Calculated properties

LDA gives K2CaCdBi2 in No. 115 a heat of formation of -0.64 eV/atom.

r2SCAN gives TiW2C2 in No. 71 a heat of formation of -0.37 eV/atom.

r2SCAN+SOC predicts that CaPt3B in No. 187 has a heat of formation of -0.76 eV/atom.

PBEsol predicts that SnSi5C6 in No. 156 has a heat of formation of -0.01 eV/atom.

SG4 predicts that PdSnSe2 in R-3m has a heat of formation of -0.36 eV/atom.

PBEsol+D3(BJ) predicts that Rb2AsI5 in No. 107 (remark: doubtful: it includes the strain energy of another functional's geometry) has a heat of formation of -1.16 eV/atom.

PBEsol gives Ti2In2N in No. 166 a heat of formation of -0.93 eV/atom.

r2SCAN+D3(BJ) predicts that B2Ga2Al3P7 in R3m (remark: doubtful: it includes the strain energy of another functional's geometry) has a heat of formation of -0.37 eV/atom.

LDA predicts that VNb5N3 in No. 8 (remark: doubtful: it includes the strain energy of another functional's geometry) has a heat of formation of -1.19 eV/atom.

rSCAN gives WP4 in No. 12 (remark: doubtful: it includes the strain energy of another functional's geometry) a heat of formation of -0.23 eV/atom.

r2SCAN-L gives ordered BaS0.25Se0.75 in No. 65 (remark: doubtful: it includes the strain energy of another functional's geometry) a heat of formation of -2.31 eV/atom.

RPA@r2SCAN predicts that NaAuO2 in Cmcm has a heat of formation of -0.81 eV/atom.

MACE-MPA-0 (machine-learned potential) predicts that Li2In2STe3 in No. 5 has a heat of formation of -0.72 eV/atom.

optB88-vdW predicts that HgBe3S2Te2 in No. 160 (remark: doubtful: it includes the strain energy of another functional's geometry) has a heat of formation of -0.64 eV/atom.

LDA predicts that MgCd3O4 in Cmmm (remark: doubtful: it includes the strain energy of another functional's geometry) has a heat of formation of -1.68 eV/atom.

r2SCAN predicts that MgPt4PdSb in No. 123 has a heat of formation of -0.53 eV/atom.